Simulation summary

phonons alone in PBEsol, at 300 K run on Sc3N2S [P-3m1] finished: mean free path of electrons at 300 K = 14.4 nm